DFT results

1. thermal ALD of NiSi2 on Si-terminated NiSi2(111) from Ni(dmap)2, then SiHCl3, then H2, doses: 10 Pa for 2 s then 100 Pa for 10 s then 100 Pa for 10 s, with 5 s purges, dmap: 1-dimethylamino-2-propoxide: a mean-field microkinetic model on RPBE//rev-vdW-DF2 (worse than guessing on published processes) (remark: this model missed its lab check; growth from the precursor alone may be false; the model has no sink for the precursor's carbon, so any that stays limits growth; some by-products' volatility is assumed; saturation is unsure, as dense layers rebuild the surface; no growth of NiSi2; that may be false, as this functional puts deposition too far uphill) net Ni growth per cycle (400 °C) 0.00 atoms/nm², net Si growth per cycle (400 °C) 0.00 atoms/nm²
2. t-phase Hf₀.₅Zr₀.₅O₂ (P42/nmc) with 6.25% Al (cation-site basis) and 1.56% compensating O vacancies (O-site basis), epitaxially strained to the (001) plane of the polar phase at -2% biaxial strain, in its own lowest-energy orientation, single Hf₁₅Zr₁₅Al₂O₆₃ SQS: r2SCAN+rVV10 effective coordination number of O 3.2, mean bond length of O 2.102 Å
3. otherwise hydrogen-terminated Si(111) surface, reaction GaCl3(g) → GaCl2* + Cl* (dissociative adsorption) at two neighbouring top atoms (bare Si and bare Si), 1.15 nm² surface cell: HSE06-D3(BJ)//r2SCAN+rVV10 (remark: not checked against measurements) reaction energy (from the separated reactants to the product) -3.24 eV
4. amorphous SiO2 with 4.1 OH per nm², reaction O-H* + RuCpEt(CO)2 → O-RuEt(CO)2* + CpH (RuCpEt(CO)2 = dicarbonyl(cyclopentadienyl)(ethyl)ruthenium), 1.45 nm² cell, gas at 10 Pa: transition-state theory on ωB97M-V//r2SCAN+rVV10 (remark: r2SCAN+rVV10 missed its lab check on sticking probabilities; one patch of a glass that a learned potential made; the adsorbed and transition states count from slightly different forms of the surface; the reference surface relaxed to a lower form; the slab has a lower form; with estimated vibrations) log10 of the net rate per site in s⁻¹, ignoring competing reactions (150 °C) -12.8, log10 of the net rate per site in s⁻¹, ignoring competing reactions (250 °C) -10.1, log10 of the net rate per site in s⁻¹, ignoring competing reactions (350 °C) -8.2, log10 of the net rate per site in s⁻¹, ignoring competing reactions (450 °C) -6.9
5. oxidation of the Ga–As bond in the GaAs cluster model GaCl₂(H₂O)-AsH₂ by H₂O₂ in aqueous solution, with 3 more explicit water molecules and 1 mol dm⁻³ etchant, oxidation in more than one step, not the most favourable route found: r2SCAN-D4/SMD//B3LYP-D4 (remark: this method missed its lab check; the metal has fewer neighbors than in many solids, so may react far more easily than its film; the metal may hold too few waters; ωB97M-V's barriers on metals are below measured ones) Gibbs energy barrier at 25 °C (largest rise from the reactants or any minimum reached first) 43.9 kJ/mol
6. aqueous-phase attack of the NH₂O⁻ ion that cleaves the Si–N bond of Si(OH)₃-NH₂ (a cluster representing silicon nitride), associative attack at 1 molar etchant, with 3 more water molecules included explicitly: ωB97M-V/SMD//B3LYP-D4 (remark: this method missed its lab check) electronic energy of the third intermediate relative to the separated reactants (adduct) -79.6 kJ/mol, electronic energy of the fourth transition state relative to the separated reactants (Si-N breaks) -70.4 kJ/mol, electronic energy of the product complex relative to the separated reactants -115.9 kJ/mol
7. NH₃* dissociation to NH₂* + H* at the (111) surface of nickel: r2SCAN+rVV10//rev-vdW-DF2 (remark: not checked against measurements) reaction energy (each species adsorbed separately) -0.06 eV
8. dissociative splitting of H₂(ads) to 2 H(ads) over Al-terminated RuAl (100): r2SCAN+rVV10//rev-vdW-DF2 (remark: the same calculation in rev-vdW-DF2 missed its lab check) activation barrier from the adsorbed reactant 0.84 eV, energy of the transition state relative to the gas-phase reactant 0.80 eV
9. dissociative electron capture by gaseous CHF₂ to give CHF + F⁻: r2SCAN-D4//ωB97X-D3(BJ) (remark: not checked against measurements) thermochemical threshold energy at 0 K 1.83 eV
10. non-crystalline In–Ga–Zn oxide with [In]:[Ga]:[Zn] = 4:2:3, O atom (of a hydroxyl; neighbours Zn at 1.94 Å (which has 4 O), In at 2.15 Å (5 O); H at 0.971 Å; 0.97 Å from the defect) at an O vacancy holding two H (charge +2; as one H on metal and a hydroxyl; the missing O was bonded to 1 In, 1 Ga and 2 Zn; nearest metals Ga at 1.8 Å, Zn at 2.1 Å, In at 2.5 Å, Zn at 2.9 Å and Zn at 3.5 Å): HSE06 on r2SCAN geometries (remark: such values missed their lab check; a learned potential made the glass) quadrupole coupling C_Q of ¹⁷O -6.10 MHz, field-gradient asymmetry η 0.54
11. wurtzite Al₀.₇₅Sc₀.₂₅N alloyed with Zn and Hf at 2.08% and 2.08% of the cation sites, respectively, fully relaxed Al₃₄Sc₁₂HfZnN₄₈ supercell, one special quasi-random structure: LDA longitudinal sound speed along c at open circuit 8.71 km/s
12. P-doped wurtzite Al₀.₆₇Sc₀.₃₃N (2.08% anion substitution), zero external stress, random alloy modelled by one Al₃₂Sc₁₆PN₄₇ SQS, no domain walls: r2SCAN (remark: not checked against measurements) piezoelectric constant e33 2.36 C/m², piezoelectric constant e31 -0.68 C/m², piezoelectric constant e15 -0.22 C/m², piezoelectric constant e31,f of a clamped film -2.05 C/m²